Calculated properties

r2SCAN+rVV10 gives B2H6 on the 2×1 reconstructed Si(100) surface terminated by one Cl per dimer atom (coverage 0.85 per nm², intact) a minimum non-bonding separation of adsorbate B from surface Cl of 3.39 Å and a maximum adsorption-induced B–H bond length change of 0.002 Å.